Computed values

According to r²SCAN+U+rVV10, BrCl2CrTl (space group P4/mmm) has an interband ε2 (3 eV) of 0.08 and an interband ε2 (5 eV) of 3.1.

According to r²SCAN+rVV10, TlCdBrCl2 (space group Cmcm) has an energy of formation of -1.2 eV per atom.

At the r²SCAN+U+rVV10 level, Cl6Ge2Mn (space group C2/m) shows a field gradient Vzz (Mn) of -4.54 ×10²¹ V/m², a field gradient's asymmetry (Mn) of 0.26, a quadrupole coupling size (Mn) of 36.2 MHz, a highest NQR line (Mn) of 10.7 MHz, a field gradient Vzz (Ge) of -3.65 ×10²¹ V/m² and a field gradient's asymmetry (Ge) of 0.91.

At the r²SCAN level, ScFeGe (space group P4/nmm) shows an electrons per atom (filled shells, Ge 4p) of 3.5 and a band centre from the Fermi level (filled shells, Ge 4p) of -2.93 eV.

According to r²SCAN, CaNiZn (space group C2/m) has an elastic constant (C44) of 25.4 GPa, an elastic constant (C55) of 24.1 GPa, an elastic constant (C66) of 35.9 GPa, an elastic constant (C15) of -5.5 GPa, an elastic constant (C25) of 3.5 GPa and an elastic constant (C35) of 3.7 GPa.

According to r²SCAN+rVV10, Al2PbTe4 (space group P4/nbm) has a volume of 32 Å³ per atom.

At the r²SCAN level, PdPtTi (space group Pnma) shows a states at the Fermi level per eV per atom of its element (Ti 3d) of 1.09, a states at the Fermi level per eV per atom of its element (Pd 4d) of 0.17 and a states at the Fermi level per eV per atom of its element (Pt 5d) of 0.12.

According to r²SCAN, Al3Co2Ru (space group P4/mmm) has an absorption of a small sphere in water (400 to 700 nm) of 21 μm²/μm³ and an absorption of a small sphere in water (700 to 1350 nm) of 7.1 μm²/μm³.

According to r²SCAN, Y2ScMg3 (space group P4/mmm) has an elastic constant (C11) of 61.2 GPa, an elastic constant (C12) of 38.3 GPa, an elastic constant (C13) of 39.3 GPa, an elastic constant (C33) of 63.6 GPa, an elastic constant (C44) of 47.9 GPa and an elastic constant (C66) of 49.7 GPa.

According to r²SCAN+rVV10, Ba6N2Te3 (space group R-3c) has an elastic constant (C11) of 71.0 GPa, an elastic constant (C12) of 23.5 GPa, an elastic constant (C13) of 15.8 GPa, an elastic constant (C33) of 73.3 GPa, an elastic constant (C44) of 14.7 GPa and an elastic constant (C14) of 0.4 GPa.

According to r²SCAN, Ce2In3Ru2 (space group Pnma) has a mean Bader basin volume (Ce) of 21.6 Å³, a mean Bader basin volume (Ru) of 23.2 Å³ and a mean Bader basin volume (In) of 22.5 Å³.

According to r²SCAN + SOC, Ag2PS4Sb (space group Cm) has a valence spin splitting of 12 meV and a conduction spin splitting of 8 meV.

According to r²SCAN+rVV10, C2H3ClCuN (space group Pnma) has a mean electron mass of 1.40 electron masses.

At the r²SCAN level, Hf3Pt12Sc (space group P4/mmm) shows a states at the Fermi level of 0.27 per eV per atom.

According to r²SCAN + SOC, SrCl2·2H2O (space group C2/c) has a valence spin splitting of 0.00 meV, a valence spin splitting coefficient α of 0.00 eV Å, a conduction spin splitting of 0.00 meV and a conduction spin splitting coefficient α of 0.00 eV Å.

According to r²SCAN, AsNiSb (space group P2/m) has a plasma frequency of 4.54 eV, a rms Fermi velocity of 6.19 ×10⁵ m/s, a resistivity times mean free path of 15.7 ×10⁻¹⁶ Ω m², a lowest plasma frequency of 3.68 eV, a highest plasma frequency of 5.31 eV and a resistivity times mean free path along best axis of 12.3 ×10⁻¹⁶ Ω m².

According to r²SCAN+rVV10, AgBaBi2Mg (space group I-4m2) has a field gradient Vzz (Ba) of 2.80 ×10²¹ V/m², a field gradient's asymmetry (Ba) of 0.00, a quadrupole coupling size (Ba) of 16.0 MHz, a highest NQR line (Ba) of 7.98 MHz, a field gradient Vzz (Mg) of 0.21 ×10²¹ V/m² and a field gradient's asymmetry (Mg) of 0.00.

According to r²SCAN+rVV10, AtBrCd (space group P21/m) has a quadrupole coupling size (Br) of 45.9 MHz and a highest NQR line (Br) of 23.8 MHz.

According to r²SCAN, Ca5Ge8Ni17 (space group Amm2) has a nearest neighbours (Ni–Ge) of 2.31 Å, a nearest neighbours (Ni–Ni) of 2.41 Å and a nearest neighbours (Ca–Ni) of 2.80 Å.

At the r²SCAN level, O8Te2TlY (space group C2/c) shows an energy of formation of -1.7 eV per atom.

According to r²SCAN, BaCo2Ga2 (space group Fddd) has a largest spin moment within a sphere of 1.23 μB and a best other order less best altermagnet of -5.2 meV per magnetic atom.

According to r²SCAN, MoCrP2 (space group P63/mmc) has an electrons per atom (filled shells, Mo 4d) of 5.4, a band centre from the Fermi level (filled shells, Mo 4d) of -3.49 eV, an electrons per atom (filled shells, Cr 3d) of 5.1, a band centre from the Fermi level (filled shells, Cr 3d) of -2.60 eV, an electrons per atom (filled shells, P 3p) of 3.6 and a band centre from the Fermi level (filled shells, P 3p) of -4.55 eV.

According to HSE, Cl18Cs2Nb6Pb (space group R-3) has a calculated least direct gap of 1.62 eV, a calculated band gap with spin-orbit coupling of 1.55 eV and a calculated least direct gap with spin-orbit coupling of 1.59 eV.

According to r²SCAN+rVV10, La3PaRb3S8 (space group R-3m) has a magnetisation of 0.024 T.